Simulation summary

Compound, System, Theory, Remark, Result
reaction AlH(Me-amd)* → Al(Me-amd)* + H* on Al/Cu-terminated η2-CuAl(001) (axes b < c < a), "Me-amd: N,N'-dimethylacetamidinate", harmonic transition-state theory on RPBE//rev-vdW-DF2, "the barrier may be too low, as DFT didn't follow the whole path", "log10 of the forward rate constant in s⁻¹ (200 °C) 3.2; log10 of the forward rate constant in s⁻¹ (300 °C) 5.3; log10 of the forward rate constant in s⁻¹ (400 °C) 6.7; log10 of the backward rate constant in s⁻¹ (300 °C, per site at unit coverages) 11.7"
reaction Rh(C2H4)2(acac)* → Rh(C2H4)2* + acac* on Rh(111) precovered with 10.2 H per nm², "1.57 nm² cell, acac: acetylacetonate", harmonic transition-state theory on RPBE//rev-vdW-DF2, "may be too fast, as any rise to the separated fragments isn't counted; the reactant is unbound in this method, so this means little", log10 of the forward rate constant in s⁻¹ (200 °C) 9.4; log10 of the forward rate constant in s⁻¹ (300 °C) 10.2; log10 of the forward rate constant in s⁻¹ (400 °C) 10.7
the reaction Si2Cl6* → SiCl2SiCl3* + Cl* on Si-terminated TaSi2(10-12) precovered with 6.5 Br per nm², 1.53 nm² cell, harmonic transition-state theory on rev-vdW-DF2, "this method missed its lab check on clean surfaces' barriers; the barrier may be too high, as the path starts above the reactants' lowest state; the layer rearranges into a higher form than its reference, and a lower one may exist; DFT didn't follow the whole path; may be too fast, as any rise to the separated fragments isn't counted", "log10 of the forward rate constant in s⁻¹ (200 °C) -11.8; log10 of the forward rate constant in s⁻¹ (300 °C) -7.7; log10 of the forward rate constant in s⁻¹ (400 °C) -4.7; log10 of the reaction probability per collision from the gas (300 °C, if the layer doesn't block it) -21.3"
Zn(C2H5)2* → Zn(C2H5)* + C2H5* on Mo(110) precovered with 10.7 F atoms/nm², supercell area of 1.12 nm², harmonic transition-state theory on RPBE//rev-vdW-DF2, "the layer rearranges into a higher form than its reference, and a lower one may exist; an adsorbed state may be short-lived; the layer has a lower arrangement that the search missed; no saddle, as the path falls straight to the products; may be too fast, as any rise to the separated fragments isn't counted", log10 of the forward rate constant in s⁻¹ (200 °C) 8.4; log10 of the forward rate constant in s⁻¹ (300 °C) 9.0; log10 of the forward rate constant in s⁻¹ (400 °C) 9.5
Ru(dmbd)(CO)3* → Ru(CO)3* + dmbd* on Ru(0001) with 3.8 NH nm⁻² preadsorbed, "1.59 nm² cell, dmbd: 2,3-dimethylbutadiene", harmonic transition-state theory on rev-vdW-DF2, "this method missed its lab check on clean surfaces' barriers; a ligand is bound by another atom than usual; a lower path may have been missed; only an estimate, as no saddle converged; may be too fast, as any rise to the separated fragments isn't counted", log10 of the forward rate constant in s⁻¹ (200 °C) -5.7; log10 of the forward rate constant in s⁻¹ (300 °C) -2.3; log10 of the forward rate constant in s⁻¹ (400 °C) 0.0
reaction Ir(C2H4)2(acac)* → Ir(C2H4)2* + acac* on Ir(211) precovered with 6.6 CH3 per nm², "1.82 nm² cell, acac: acetylacetonate", harmonic transition-state theory on rev-vdW-DF2, "this method missed its lab check on clean surfaces' barriers; the barrier may be far too high, as the path may not begin at the reactant's lowest pose; DFT didn't follow the whole path; may be too fast, as any rise to the separated fragments isn't counted", log10 of the forward rate constant in s⁻¹ (200 °C) 2.2; log10 of the forward rate constant in s⁻¹ (300 °C) 3.6; log10 of the forward rate constant in s⁻¹ (400 °C) 4.6
the reaction Ni(EtCp)2* → Ni(EtCp)* + (EtCp)* on Ni(111), -, harmonic transition-state theory on RPBE//rev-vdW-DF2, "only an estimate, as no saddle converged; the reactant is unbound in this method, so this means little", log10 of the forward rate constant in s⁻¹ (200 °C) 1.9; log10 of the forward rate constant in s⁻¹ (300 °C) 3.7; log10 of the forward rate constant in s⁻¹ (400 °C) 4.9
the reaction MoOBr* → MoBr* + O* on Si-terminated Mo3Si(110) precovered with 17.7 Si per nm², 1.35 nm² cell, harmonic transition-state theory on r2SCAN+rVV10//rev-vdW-DF2, the same calculation in rev-vdW-DF2 missed its lab check on clean surfaces' barriers; the surface itself rearranges; the saddle has no imaginary mode on a rigid slab; the search may have missed a lower arrangement of the layer, log10 of the forward rate constant in s⁻¹ (200 °C) 4.9; log10 of the forward rate constant in s⁻¹ (300 °C) 6.2; log10 of the forward rate constant in s⁻¹ (400 °C) 7.2
elementary step Al(C2H5)3I* → Al(C2H5)3* + I* on the Al/Cu-terminated θ-CuAl2(101) surface, -, harmonic transition-state theory on RPBE//rev-vdW-DF2, "only an estimate, as no saddle converged", "log10 of the forward rate constant in s⁻¹ (200 °C) 11.6; log10 of the forward rate constant in s⁻¹ (300 °C) 11.8; log10 of the forward rate constant in s⁻¹ (400 °C) 11.9; log10 of the backward rate constant in s⁻¹ (300 °C, per site at unit coverages) 10.2"
dissociation of adsorbed WO(C2H5)F3 into adsorbed WO(C2H4)F3 and H on W(110), -, harmonic transition-state theory on optB88-vdW//rev-vdW-DF2, the same calculation in rev-vdW-DF2 missed its lab check on barriers, "log10 of the forward rate constant in s⁻¹ (200 °C) 5.7; log10 of the forward rate constant in s⁻¹ (300 °C) 6.9; log10 of the forward rate constant in s⁻¹ (400 °C) 7.8; log10 of the backward rate constant in s⁻¹ (300 °C, per site at unit coverages) 0.1"
"loss of one H atom from adsorbed C2H6 to the surface, forming C2H5* and H*, on Al-terminated NiAl(100)", -, harmonic transition-state theory on rev-vdW-DF2, this method missed its lab check on barriers, "log10 of the forward rate constant in s⁻¹ (200 °C) 3.2; log10 of the forward rate constant in s⁻¹ (300 °C) 4.5; log10 of the forward rate constant in s⁻¹ (400 °C) 5.4; log10 of the backward rate constant in s⁻¹ (300 °C, per site at unit coverages) -0.3; log10 of the reaction probability per collision from the gas (300 °C) -7.6"
the reaction NiCp2* → Ni(Cp)* + (Cp)* on Ni/Si-terminated NiSi(111) precovered with 5.2 CH3 per nm², 1.54 nm² cell, harmonic transition-state theory on optB88-vdW//rev-vdW-DF2, "the same calculation in rev-vdW-DF2 missed its lab check on clean surfaces' barriers; a lower path, on which other bonds change too, may exist; DFT didn't follow the whole path; the saddle is mainly another motion than the bond's breaking; may be too fast, as any rise to the separated fragments isn't counted", "log10 of the forward rate constant in s⁻¹ (200 °C) -5.4; log10 of the forward rate constant in s⁻¹ (300 °C) -2.2; log10 of the forward rate constant in s⁻¹ (400 °C) 0.1; log10 of the reaction probability per collision from the gas (300 °C, if the layer doesn't block it) -17.0"
reaction ScCp3* → ScCp2* + (Cp)* on Al/Sc-terminated Al3Sc(111) precovered with 6.9 H per nm², supercell area of 2.03 nm², harmonic transition-state theory on rev-vdW-DF2, "this method missed its lab check on clean surfaces' barriers; the surface itself rearranges; the search may have missed a lower arrangement of the layer; only an estimate, as no saddle converged; may be too fast, as any rise to the separated fragments isn't counted", log10 of the forward rate constant in s⁻¹ (200 °C) 10.4; log10 of the forward rate constant in s⁻¹ (300 °C) 10.7; log10 of the forward rate constant in s⁻¹ (400 °C) 11.0
"Si2Cl6* ⟶ SiCl2SiCl3* + Cl* on a 7.8 nm⁻² Cl-precovered, Si-terminated NbSi2(10-12) surface", supercell area of 1.53 nm², harmonic transition-state theory on rev-vdW-DF2, "this method missed its lab check on clean surfaces' barriers; the surface itself rearranges; the layer rearranges into a lower form than its reference; counts from the reactant's rearranged layer; only an estimate, as no saddle converged; may be too fast, as any rise to the separated fragments isn't counted", log10 of the forward rate constant in s⁻¹ (200 °C) -12.0; log10 of the forward rate constant in s⁻¹ (300 °C) -7.9; log10 of the forward rate constant in s⁻¹ (400 °C) -5.0
bond cleavage in Ti(CH3)Cl3* giving Ti(CH2)Cl3* + H* on Si-terminated C54-TiSi2(111) after preadsorption of 17.6 Ti atoms nm⁻², supercell area of 1.36 nm², harmonic transition-state theory on r2SCAN+rVV10//rev-vdW-DF2, "the same calculation in rev-vdW-DF2 missed its lab check on clean surfaces' barriers; the program warned about an electronic state; it may split as it lands; may be too fast, as any rise to the separated fragments isn't counted", log10 of the forward rate constant in s⁻¹ (200 °C) 9.8; log10 of the forward rate constant in s⁻¹ (300 °C) 10.3; log10 of the forward rate constant in s⁻¹ (400 °C) 10.7
reaction Co(acac)3* → Co(CH3C(O)CHC(CH2)O)(acac)2* + H* on Si-terminated CoSi2(111) precovered with 4.0 CH3 per nm², "1.49 nm² cell, acac: acetylacetonate", harmonic transition-state theory on r2SCAN+rVV10//rev-vdW-DF2, "the same calculation in rev-vdW-DF2 missed its lab check on clean surfaces' barriers; may be too fast, as any rise to the separated fragments isn't counted", "log10 of the forward rate constant in s⁻¹ (200 °C) 3.2; log10 of the forward rate constant in s⁻¹ (300 °C) 4.8; log10 of the forward rate constant in s⁻¹ (400 °C) 5.9; log10 of the reaction probability per collision from the gas (300 °C, if the layer doesn't block it) -7.6"
decomposition of chemisorbed or physisorbed AlH(CH3)F to surface-bound Al(CH3)F and H on Al/Ru-terminated RuAl(110), -, harmonic transition-state theory on rev-vdW-DF2, this method missed its lab check on barriers, "log10 of the forward rate constant in s⁻¹ (200 °C) 12.0; log10 of the forward rate constant in s⁻¹ (300 °C) 12.2; log10 of the forward rate constant in s⁻¹ (400 °C) 12.4; log10 of the backward rate constant in s⁻¹ (300 °C, per site at unit coverages) 13.1; log10 of the reaction probability per collision from the gas (300 °C) 0.0"
reaction Pt(CH3)2(CO)2* → Pt(CH3)2(CO)* + CO* on Si-terminated PtSi(011) (axes b < a < c) precovered with 5.7 Cl per nm², supercell area of 1.58 nm², harmonic transition-state theory on optB88-vdW//rev-vdW-DF2, "the same calculation in rev-vdW-DF2 missed its lab check on clean surfaces' barriers; the surface itself rearranges; may be too fast, as any rise to the separated fragments isn't counted", log10 of the forward rate constant in s⁻¹ (200 °C) 1.0; log10 of the forward rate constant in s⁻¹ (300 °C) 3.2; log10 of the forward rate constant in s⁻¹ (400 °C) 4.7
reaction cyclo[CH2CH2CH2CH2CH]* → cyclo[CH2CH2CH2CHCH]* + H* on Si-terminated Mo5Si3(110), -, harmonic transition-state theory on optB88-vdW//rev-vdW-DF2, the same calculation in rev-vdW-DF2 missed its lab check on barriers, "log10 of the forward rate constant in s⁻¹ (200 °C) 2.9; log10 of the forward rate constant in s⁻¹ (300 °C) 4.6; log10 of the forward rate constant in s⁻¹ (400 °C) 5.8; log10 of the backward rate constant in s⁻¹ (300 °C, per site at unit coverages) -0.3"
reaction SiH3CH3* → SiH2CH3* + H* on Si-terminated MnP-type RhSi(011) (axes b < a < c) precovered with 4.4 CH2CHCH2 per nm², supercell area of 1.58 nm², harmonic transition-state theory on optB88-vdW//rev-vdW-DF2, "the same calculation in rev-vdW-DF2 missed its lab check on clean surfaces' barriers; the barrier may be too high, as the path starts above the reactants' lowest state; the saddle is mainly another motion than the bond's breaking", "log10 of the forward rate constant in s⁻¹ (200 °C) 0.7; log10 of the forward rate constant in s⁻¹ (300 °C) 2.4; log10 of the forward rate constant in s⁻¹ (400 °C) 3.6; log10 of the backward rate constant in s⁻¹ (300 °C, per site at unit coverages) 2.7; log10 of the reaction probability per collision from the gas (300 °C, if the layer doesn't block it) -9.1"
hexagonal MoSi2(10-11) surface reaction Si3H8(ad) + F(ad) → SiH3SiH2SiH2(ad) + HF(ad) (Si termination), -, harmonic transition-state theory on r2SCAN+rVV10//rev-vdW-DF2, the same calculation in rev-vdW-DF2 missed its lab check on barriers; the surface itself rearranges, "log10 of the forward rate constant in s⁻¹ (200 °C, per site at unit coverages) -3.7; log10 of the forward rate constant in s⁻¹ (300 °C, per site at unit coverages) -0.9; log10 of the forward rate constant in s⁻¹ (400 °C, per site at unit coverages) 1.0"
"Al–Br bond cleavage in surface-bound Al(CH3CH(CH2)CH3)2Br, giving adsorbed Al(CH3CH(CH2)CH3)2 and adsorbed Br, on Al-terminated D023 ZrAl3(110)", -, harmonic transition-state theory on rev-vdW-DF2, "this method missed its lab check on barriers; a lower path, on which other bonds change too, may exist", "log10 of the forward rate constant in s⁻¹ (200 °C) 10.6; log10 of the forward rate constant in s⁻¹ (300 °C) 10.9; log10 of the forward rate constant in s⁻¹ (400 °C) 11.1; log10 of the backward rate constant in s⁻¹ (300 °C, per site at unit coverages) 9.0; log10 of the reaction probability per collision from the gas (300 °C) 0.0"
the reaction CCHCH2CHCCHCHC* + O* → CCHCHCHCCHCHC* + OH* on Pt(111), -, harmonic transition-state theory on r2SCAN+rVV10//rev-vdW-DF2, the same calculation in rev-vdW-DF2 missed its lab check on barriers, "log10 of the forward rate constant in s⁻¹ (200 °C, per site at unit coverages) -4.8; log10 of the forward rate constant in s⁻¹ (300 °C, per site at unit coverages) -1.6; log10 of the forward rate constant in s⁻¹ (400 °C, per site at unit coverages) 0.7; log10 of the backward rate constant in s⁻¹ (300 °C, per site at unit coverages) -0.3"
the reaction CH3CC* → CH2CC* + H* on Hf/N-terminated HfN(100), -, harmonic transition-state theory on RPBE//rev-vdW-DF2, -, "log10 of the forward rate constant in s⁻¹ (200 °C) 0.1; log10 of the forward rate constant in s⁻¹ (300 °C) 2.2; log10 of the forward rate constant in s⁻¹ (400 °C) 3.7; log10 of the backward rate constant in s⁻¹ (300 °C, per site at unit coverages) 1.3"